According to HSE06, the (110) CoMoVTi surface (P4mm) (thickness t = 8.5 Å) has an electron work function of 4.47 eV.
At the r2SCAN level, the point defect Sb$_{\mathrm{Sn}}$ in Sn$_{2}$Pd$_{9}$Pt (P4/mmm) (1 of 8 replaced) shows an average DOS within approximately ±0.4 eV of the Fermi level of 0.839 states/eV per atom.
At the HSE06 level, the (001) CuAg$_{5}$Au$_{6}$ surface (Immm) (thickness t = 6.1 Å) shows an electron work function of 4.52 eV.
At the r²SCAN+SOC level, the point defect P$_{\mathrm{Se}}$ in Pd$_{5}$Se$_{2}$ (P$\bar{1}$) (1 of 8 replaced) shows an average DOS within approximately ±0.4 eV of the Fermi level of 0.554 states/eV per atom.
According to PBEsol, the (100) surface of Cr5Co (Cmmm) (5.9 Å film) (remark: doubtful) has an average DOS within approximately ±0.2 eV of the Fermi level of 1.160 states/eV per atom, a spin polarisation in the vicinity of the Fermi level of 14.88 % and a maximum local spin moment of 1.692 μB.
According to AM05, the point defect As$_{\mathrm{Cu}}$ in CuBa$_{2}$O$_{3}$ (Immm) (1 of 5 replaced) has an average DOS within approximately ±0.4 eV of the Fermi level of 0.112 states/eV per atom.
At the PBEsol level, the (110) AuZr$_{3}$C surface (Cmcm) (thickness t = 9.7 Å) shows an average DOS within approximately ±0.2 eV of the Fermi level of 0.730 states/eV per atom.
According to HSE06, the point defect Cd$_{\mathrm{Pd}}$ (site 6 of 7) in Pd$_{13}$B$_{2}$ (P$\bar{1}$) (1 of 26 replaced) has a ΔE$_{sub}$ of -0.78 eV.
According to HSE06, the neutral point defect V$_{\mathrm{I}}$ (site 3 of 3) in In$_{4}$TlI$_{5}$ (R$\bar{3}$m) (30 atoms per supercell) has a calculated largest gap near E$_{F}$ of 1.572 eV and a calculated E$_{LUMO}$ − E$_{HOMO}$ of 0.000 eV.
At the optB88-vdW level, a sheet of ordered W$_{0.5}$Mo$_{0.5}$SeTe (Cm) (thickness of 3 layers) (remark: doubtful) shows a conduction band minimum below the vacuum level of 3.91 eV.
According to PET-OMat-S (machine-learned potential), FePd6Zn5 (C2/m) has a lowest optical phonon frequency at Γ (imaginary shown as negative) of 52.95 cm^-1.
According to r²SCAN+SOC, Pb substituting for Ti in C54 TiSi2 (Fddd) (1 in 12) has an average DOS within approximately ±0.4 eV of the Fermi level of 0.366 states/eV per atom.
At the r²SCAN+SOC level, TiNb$_{3}$C$_{2}$Ge$_{2}$ (P3m1) shows an average DOS within approximately ±0.4 eV of the Fermi level of 0.447 states/eV per atom.
According to PBEsol, Sn substituting for Ta in NiTa2O6 (P42/mnm) (1 in 8) has a ΔE$_{sub}$ of 5.26 eV.
According to HSE06+D3, Bi$_{3}$SbSeTe$_{5}$ (Pm) has a median ħω of optical transitions of 2.548 eV and a Sb$_{4}$SeTe$_{5}$–Bi$_{4}$SeTe$_{5}$ mixing energy (P2/m endmembers as reference) of 2.916 meV per atom.
According to EAM (force field), Ni$_{5}$Pd$_{4}$Fe$_{4}$ (I4/m) has a lowest optical phonon frequency at Γ (imaginary shown as negative) of 85.77 cm^-1.